Simulation summary

## TaCrP8 (space group C2), +1% biaxial strain in the (001) plane
RPBE results
computed band gap: 0.0 eV